First-principles data

According to LAK on r2SCAN geometries, substitutionally Ge-doped MgZnO2 (Pmc21, 12.5% of Mg sites, 2.6×10²¹ cm⁻³) (ordered alloy, neutral dopants in a periodic supercell, undoped r2SCAN lattice parameters, without SOC) (remark: not checked against measurements; the host is distorted throughout the cell; the valence band edge is ill-defined) has a theoretical mean energy of the Ge s level in the gap (above the valence band edge) of 1.40 eV, a theoretical bottom of the Ge s level in the gap (above the valence band edge) of 1.09 eV, a theoretical top of the Ge s level in the gap (above the valence band edge) of 1.52 eV, a filling of the Ge s level in the gap of 100 % and a share on Ge of the Ge s level in the gap of 31 %.